CCSD(T)//ωB97X-D3(BJ) gives the gas-phase dissociative electron attachment e⁻ + C6H6 → Ph + H⁻ (parent molecule: benzene) (remark: not checked against measurements) a thermodynamic threshold (T = 0 K) of 4.08 eV.
r2SCAN+rVV10 predicts that the band of the Si-O stretch of OH bonded to Hf and Si (mixed with the motion of the slab's own bonds; one mode per cell) at the reacting site after the step O-H* + HfBr4 → O-HfBr3* + HBr on low-cristobalite SiO₂(101) (single-silanol coverage: 4.9 nm⁻²) (slab model with a cell area of 1.6 nm²) (remark: not checked against measurements; the product may have lower forms; less sure, as it couples to atoms that were held) has a surface-normal component of the infrared intensity per cell of 39 km/mol.
ωB97M-V//ωB97X-D3(BJ) predicts that gaseous As(O)H2 (name: dihydridooxoarsenic) (remark: not checked against measurements; spin-contaminated) has a VIE of 10.12 eV.
ωB97M-V//ωB97X-D3(BJ) predicts that loss of SiCl₃ from gas-phase Si(SiCl₃)Cl⁺ to form SiCl⁺ (remark: not checked against measurements) has a dissociation energy (T = 0 K) of 1.25 eV.
harmonic transition-state theory on optB88-vdW//rev-vdW-DF2 gives the loss of one Cl atom from adsorbed AlHCl to the Al/Rh-terminated RhAl(110) surface, leaving AlH* and Cl* (remark: the same calculation in rev-vdW-DF2 missed its lab check on barriers) a 300 °C reverse rate constant per site at unit coverages, log10(k/s⁻¹) of 11.8.
ωB97M-V//ωB97X-D3(BJ) gives gaseous RuO(OH) (name: hydroxooxoruthenium) (remark: a ground state's spin is unsure) a contribution of ruthenium 4d atomic orbitals to the molecular orbital that loses an electron on vertical ionization of 38 %, a contribution of ruthenium 5s atomic orbitals to the molecular orbital that loses an electron on vertical ionization of 37 %, a contribution of oxygen 2p atomic orbitals to the molecular orbital that loses an electron on vertical ionization of 20 %, a share of the vertical-ionization hole orbital not accounted for by the isolated atoms' occupied shells of 5 % and a √⟨r²⟩ of the orbital emptied upon vertical ionization of 1.5 Å.
DFT (r2SCAN) predicts that amorphous Ta₅₀Si₂₀N₃₀ with one added W atom (initially placed in the largest voids and relaxed, averaged over sites) (remark: not checked against measurements; a learned potential made the glass; the glass settled further at some sites) has a solution energy referenced to bulk W of 0.93 eV.
r2SCAN+rVV10 predicts that the reaction Si-N + NH3 → Si-NH2 + H-N of one molecule with one Si-N bond in amorphous SiOCN with 11% H (modelled as Si40O40N18C10H14) (at one 1.73 Å bond picked as typical, with the attacked Si bonded to 2 O, 1 N and 1 C, and the leaving N to 3 Si at angles of 116° and 118° to the bond, before the molecule comes) (remark: the glass is a bond-switching model) has a Bader atomic charge Q of the attacked silicon centre of 3.09 e and a leaving N Bader charge of -2.32 e.
PBE0-D3(BJ) gives the gas-phase reaction SiMe(OMe)3 → SiHMe(OMe)2 + HCHO (remark: not checked against measurements) a reaction enthalpy change, ΔH_rxn (298 K) of 209.9 kJ/mol and a ΔS(298 K, 1 bar) for the reaction of 157 J/(mol K).
DD-PBE0 on HSE06 geometries gives a nearest-neighbor W(In)–V(In) pair in indium gallium zinc oxide (InGaZnO₄) in P2/m, No. 10 (Ga and Zn ordered in rows, charge +2, spin 1, on the In site with 6 O at a mean 2.19 Å and the In site with 6 O at a mean 2.19 Å, about C2 symmetry, nucleus: Zn with 5 O at 1.95 to 2.18 Å, 2.04 Å from the atom with the most spin, mean of 2 alike) a quadrupole coupling constant of ⁶⁷Zn of 8.90 MHz and an integrated spin magnetization in the atom's Voronoi volume of 0.011 electrons.
DFT (LDA) predicts that wurtzite Al0.75Sc0.25N with B on 8.33% of the cation sites ((0001) film at +2% biaxial strain, one quasi-random Al32Sc12B4N48 cell, single domain) (remark: the same calculation in r2SCAN+rVV10 missed its lab check) has an effective piezoelectric coefficient d33,f of a clamped film along the film normal of 18.63 pm/V.
ωB97M-V//PBE0-D3(BJ) gives the gas-phase reaction Ba(NEtMe)2 → Ba(NHMe)(NEtMe) + C2H4 (remark: not checked against measurements) a reaction enthalpy change, ΔH_rxn (298 K) of 83.5 kJ/mol, a G(products) − G(reactants) at 298 K and 1 bar of 33 kJ/mol, a G(products) − G(reactants) at 500 K and 1 bar of -2 kJ/mol and a G(products) − G(reactants) at 700 K and 1 bar of -37 kJ/mol.
PBEsol + Boltzmann transport with a constant mean free path predicts that Pd2In in Pnma (r2SCAN structure, axes b < a < c) (remark: not checked against measurements) has a relative resistivity change in a transverse magnetic field (orbital effect, averaged over three axes, B times mean free path of 100 T nm) of 2.6 %, a relative resistivity change in a transverse magnetic field (orbital effect, averaged over three axes, B times mean free path of 1000 T nm) of 52 %, an orbital LMR at B × MFP = 100 T nm (mean of three axes) of 2.0 % and an orbital LMR at B × MFP = 1000 T nm (mean of three axes) of 35 %.
dielectric-dependent range-separated hybrid r2SCAN gives freestanding monolayer h-BN with CH₃ at the N site a stable defect charge q (EF = midgap) of 0.00 e, an upper end of the range of stable charges of 2 e and a lowest thermodynamically stable charge state of -2 e.
PBE0-D3(BJ) gives the gas-phase reaction Hf(NHiPr)(NMe2)3 → HfH(NMe2)3 + HN=CMe2 (remark: not checked against measurements; the saddle lies below the separated products) a single-step enthalpy barrier at 298 K of 150.4 kJ/mol and an entropy of activation at 298 K and 1 bar (one step) of -18 J/(mol K).
ωB97M-V//ωB97X-D3(BJ) gives the gas-phase dissociation APTES → CH3CH2OSi(CH2CH2CH2)(OCH2CH3)2 + NH2 (parent molecule: (3-aminopropyl)triethoxysilane) (remark: not checked against measurements) a bond cleavage energy at 0 K of 3.66 eV.
PBEsol on rescaled r2SCAN geometries gives brittle cleavage along a (111) sheet of Cd solutes occupying Cu lattice sites in copper (Cu) in Fm3̄m, No. 225 (Cd areal density 4.52 nm⁻², i.e. 1 per 4 in-plane primitive cells, uncharged cell, interlayer spacing 2.06 Å at the cut) (remark: not checked against measurements) a relaxed W_sep (total for the two surfaces) of 2.54 J m⁻².
LAK gives an O vacancy in a stack of monoclinic HfO2(010) between Mo(110) electrodes with 5.6 more O per nm² (7.3 Å from the electrode's outer plane at interface 1, in the monoclinic HfO2, at a site bonded to 3 Hf, 9.4×10¹³ per cm²) (remark: one site in one model; not checked against measurements) a defect formation energy, EF set by the metal electrode, μ from the total energy of the O₂ molecule of 6.71 eV, a reaction energy for O scavenging from this site by the electrode, interstitial incorporation in its interior (negative = exothermic) of 6.05 eV and a ΔE_seg of O from this site to the nearer interface (negative = favourable) of 2.90 eV.
r2SCAN+rVV10 gives the reaction SiH3(g) + Cl* → SiH3Cl(g) (abstraction by a radical) at a surface Ge atom next to Ge on Si(001)-(2×1)-Cl surface (2.36 nm² simulation cell) a ZPE correction to the activation barrier, relative to the adsorbed state of 0.00 eV, a ZPE(TS) − ZPE(separated reactants) of 0.03 eV, a change in the pre-reaction adsorption energy on including ZPE of 0.03 eV and a change in the reaction energy on including ZPE, for separated reactants going to separated products of 0.10 eV.
HISS predicts that interstitial O in amorphous In-Ga-Zn oxide (In:Ga:Zn = 3:2:1) (Fermi level at the conduction band minimum, against ½O2) (remark: a learned potential made the glass; not checked against measurements, and a related check on crystals missed) has a standard deviation of the defect formation energy across sites (q = 0) of 0.26 eV and a standard deviation of the defect formation energy across sites (q = -2) of 0.18 eV.
harmonic transition-state theory on r2SCAN+rVV10//rev-vdW-DF2 gives ZnO* + * → Zn* + O* on Ru(0001), with * a surface site (remark: the same calculation in rev-vdW-DF2 missed its lab check on barriers; no saddle, as the path falls straight to the products; a reactant or product has no intact minimum) a 300 °C reverse rate constant per site at unit coverages, log10(k/s⁻¹) of 7.7.
HSE06 on r2SCAN geometries gives an O vacancy holding one H (charge 0; as H on metal; the missing O was bonded to 3 Ga; nearest metals Ga at 1.7 Å, Ga at 2.2 Å, Ga at 2.4 Å, Ga at 3.1 Å and Zn at 3.5 Å) in Ga-Zn-O in the amorphous phase (Ga:Zn at. ratio 5:1) (remark: not checked against measurements; a learned potential made the glass; this form is never the stable one in HSE06) a standard deviation σ of the entire In, Ga and H hyperfine pattern in ESR of 155.8 mT, a root-mean-square width of the entire electron spin resonance spectrum arising from indium, gallium and hydrogen hyperfine interactions (neglecting the nucleus that broadens it most) of 7.6 mT and an unpaired-spin participation ratio relative to the cell size (about 170 atoms) of 0.021.
HSE06 on r2SCAN geometries gives an O atom (bonded to 3 In at 2.03 to 2.09 Å) in amorphous In-Ga-Zn oxide (In:Ga:Zn = 3:1:2) (defect-free, quenched sample 3) (remark: such values missed their lab check; a learned potential made the glass) a ¹⁷O QCC (C_Q) of 4.76 MHz.
rev-vdW-DF2 gives the band of the bend of SiH bonded to three Si (6 modes per cell) at the reacting site after the step SiH2Cl2(g) → SiHCl2* + H* (at two bonded surface atoms (bare Si and bare Si)) on Si(110) slab with H atoms on the remaining surface sites (slab model with a cell area of 1.3 nm²) (remark: not checked against measurements; the product may have lower forms) a surface-normal component of the infrared intensity per cell of 3.5 km/mol.
transition-state theory on ωB97M-V//r2SCAN+rVV10 gives MoO2Br2 adsorbed on amorphous WO₃, OH coverage 4.1 nm⁻² (native WOx model) (1.46 nm² supercell, gas pressure 10 Pa) (remark: not checked against measurements; one patch of a glass that a learned potential made) a log10(θ) at adsorption-desorption equilibrium for the intact molecule, 250 °C, reactions ignored of -6.8.
r2SCAN ΔSCF on r2SCAN+rVV10 geometries gives a surface Si atom (bonded to 3 N, and to O of the adsorbate; 1.4 Å below the adsorbate-free surface's top heavy atom) beside reacted atomic O (turned into H2NO (with NH2 from the slab, on Si)) on NH₂- and NH-covered beta-phase Si₃N₄(0001) (6.0 and 6.0 per nm², respectively) (adsorbed at an areal density of 0.67/nm²) (remark: its lab check passed, but had no case like this; other products may be lower) a Si 2p3/2 binding energy (referenced to the vacuum level of the adsorbate-free surface, calibrated to one measured line) of 105.06 eV, a Si 2p3/2 chemical shift referenced to the substrate's own Si 2p3/2 line of 0.39 eV, a ΔBE_initial(Si 2p3/2) vs. substrate peak of 0.14 eV and a final-state contribution to the Si 2p3/2 core-level shift relative to the substrate peak of 0.25 eV.
optB88-vdW//rev-vdW-DF2 gives the (310) facet of cobalt monosilicide (CoSi) in P2₁3, No. 198 (outer planes as cut: Co/Si/Si/Co at depths of 0.0/0.1/0.3/0.5 Å) (remark: not checked against measurements) a work function φ of 4.95 eV. In experiments on CoSi (P213), the work function is 4.87 eV (polycrystal).
DFT (r2SCAN) predicts that an O atom (bonded to 4 In; 2.99 Å from the defect) at interstitial H (charge +1; as a hydroxyl; nearest metals In at 2.6 Å, In at 2.6 Å, In at 2.9 Å, In at 3.0 Å and In at 3.2 Å) in amorphous form of In₂O₃ (remark: not checked against measurements; a learned potential made the glass; without the cell's charged background, about 0.2 eV higher per unit of positive charge; with the core hole its sign may differ) has an O 1s binding energy shift without final-state effects, relative to the O average in the defect-free film of 0.10 eV and a ΔEB(O 1s, initial state) with respect to the same site in the defect-free cell of 0.06 eV.
LC-ωPBE-D3(BJ)/SMD//B3LYP-D4 gives aq. HO₂⁻ oxidation of Ge(OH)₂F-SiH₃ (Ge-Si bond, cluster model for SiGe) (1 M etchant, +3 explicit H2O, multi-step oxidation) (remark: this method missed its lab check) a Gibbs energy of the fourth transition state relative to the separated reactants (Si-O forms and 2 H transfers, 25 °C) of 6.8 kJ/mol, a Gibbs energy of the fourth intermediate relative to the separated reactants (with the bond broken and nothing in its place, 25 °C) of -21.7 kJ/mol, a Gibbs energy of the fifth transition state relative to the separated reactants (Si-O breaks and H transfer, 25 °C) of -21.2 kJ/mol, a Gibbs energy of the fifth intermediate relative to the separated reactants (with the bond broken and nothing in its place, 25 °C) of -66.4 kJ/mol, a Gibbs energy of the sixth transition state relative to the separated reactants (Ge-O forms, O-O breaks and H transfer, 25 °C) of 31.7 kJ/mol and a relative free energy of the product complex (PC) at 25 °C, with the sum of the isolated reactants set to zero of -481.9 kJ/mol.
RPBE//rev-vdW-DF2 gives on Ni(111), the step BHOC(CH₃)(CHC(CH₃)(O))(a) → acac(a) + BH(a) (acac: acetylacetonate) (remark: not checked against measurements) a ΔEr (each adsorbed species calculated separately) of 0.58 eV.
LAK on r2SCAN geometries predicts that an In atom (bonded to 6 O at 2.04 to 2.40 Å) in In-Zn-O in the amorphous phase (In:Zn at. ratio 5:1) (sample 2, generated by quenching, no defect introduced) (remark: such values missed their lab check, which had only other elements; a learned potential made the glass) has a ¹¹⁵In quadrupolar coupling constant C_Q of -287 MHz.
r2SCAN+rVV10 gives a freestanding anatase (I41/amd) TiO₂ (112) slab with 4 cation layers (clean surface) (remark: not checked against measurements; the k-mesh can miss a band edge) a two-surface average ionization energy (IE) of 8.22 eV, an E_vac − E_CBM averaged over both faces of 5.29 eV and a calculated bandgap energy (counting any surface states) of 2.93 eV.